When a Ga atom (bonded to 4 O at 1.80 to 1.89 Å) in amorphous InGaO_x (In/Ga = 1/5) (quenched, defect-free, sample ID 2) is calculated with r²SCAN with semicore states (remark: such values missed their lab check; a learned potential made the glass), the quadrupole interaction constant C_Q of the ⁷¹Ga nucleus is -19.5 MHz.
When a Ga atom (bonded to 5 O; 2.39 Å from the defect) at interstitial H (charge +1; as a hydroxyl; nearest metals Ga at 2.3 Å, Ga at 2.4 Å, Zn at 2.4 Å, Ga at 2.7 Å and Ga at 2.8 Å) in amorphous GaZnO_x (Ga/Zn = 5/1) is calculated with DFT (r2SCAN) (remark: such values missed their lab check; a learned potential made the glass), the quadrupole interaction constant C_Q of the ⁷¹Ga nucleus is -21.4 MHz and the asymmetry ηQ of the quadrupole coupling tensor is 0.50.
When a Ga atom (bonded to 5 O at 1.85 to 2.15 Å) (the higher in coupling of 2 such) in Ga2O3 (amorphous) (quenched, defect-free, sample ID 2) is calculated with r²SCAN with semicore states (remark: such values missed their lab check; a learned potential made the glass), the quadrupole interaction constant C_Q of the ⁷¹Ga nucleus is -11.8 MHz.
When a Ga atom (bonded to 5 O at 1.82 to 2.09 Å) in a-InGaZnO4 (cooling rate 270 K/ps) (quenched, defect-free, sample ID 2) is calculated with LAK on r²SCAN geometries (remark: such values missed their lab check; a learned potential made the glass), the quadrupole interaction constant C_Q of the ⁷¹Ga nucleus is -10.9 MHz.